CaSO4 (space group #63), without spin polarization | PBE | formation energy -2.18 eV atom⁻¹ [measured: CaSO4 (anhydrite, Cmcm): formation enthalpy -1434.5 kJ/mol (298 K)]
Mn3Fe3SiP2 (space group #174) | r2SCAN | density 6.72 g/cm3 | energy relative to the most stable decomposition products -18 meV/atom | cohesive energy 4.40 eV atom⁻¹ | electronic density of states at the Fermi level N(E_F) 0.24 per eV per atom
CuNI (space group #58) | HSE06 | calculated E_g 2.90 eV
GaCr(BO3)2 (space group #148), double counting: following, kelvin: 600 | PBEsol+DMFT at 600 K, paramagnetic | paramagnetic bandgap E_g calculated with DMFT 2.7 eV | largest long-lived local moment along one axis in paramagnetic DMFT 3.0 μB | max. local √⟨m_z²⟩ (DMFT) 3.10 μB
ZrIr4Be (space group #129) | r2SCAN | total magnetic moment per atom 0.00 μB/atom
Cs2KGaF6 (space group Fm-3m) | r²SCAN+rVV10 | formation energy -3.15 eV atom⁻¹
K2RuTaO6 (space group #225) | r2SCAN | density 6.21 g/cm3 | energy relative to the most stable decomposition products 13 meV/atom | cohesive energy 5.46 eV atom⁻¹
Tl3Ge2F11 (space group #2) | HSE06 | calculated E_g 5.81 eV